At the LDA (VWN) level, orthorhombic HgBe$_{3}$S$_{2}$Se$_{2}$ (Pmm2) (remark: doubtful) shows a directionally averaged hole effective mass (harmonic mean) of 0.624 m_0.
According to rev-vdW-DF2, monoclinic Sn$_{3}$PtSe$_{8}$ (C2/m) (-1% biaxial strain parallel to (001)) has a directionally averaged hole effective mass (harmonic mean) of 0.291 m_0, an elastic strain energy of 1.294 meV/atom and an average in-plane stress (tensile positive) of -0.802 GPa.